{"compound": "MgF2(110) (P42/mnm) on top of XeF2(101) (I4/mmm), fit 3", "method": "r2SCAN+rVV10 with HSE06 band edges", "valence band lineup (MgF2 measured from XeF2) [eV]": -1.73, "conduction band lineup (MgF2 measured from XeF2) [eV]": 4.02}